Computed values

Formula  Case  Functional  Remark  Separation between the Ca under attack and the departing O [Å]  Ca(attacked)–H(attacking, from the molecule) distance [Å]  Distance between the attacking H of the molecule and the transferred H [Å]  Separation between the departing oxygen and the hydrogen being transferred [Å]
CaMgSi2O6 in the amorphous state  reaction Ca-O + H2 → Ca-H + H-O of one molecule with one Ca-O bond, at one 2.47 Å bond picked as typical, with the attacked Ca bonded to 5 O, and the leaving O to 1 Si, 2 Mg and 1 Ca at angles of 92°, 97° and 117° to the bond, in the product  r2SCAN+rVV10  a learned potential made the glass; other bonds change too  3.95  2.23  4.36  1.01